With HSE06 hybrid DFT, we obtain for K4SnAs2F14 [No. 2] a calculated band gap E_g of 6.43 eV.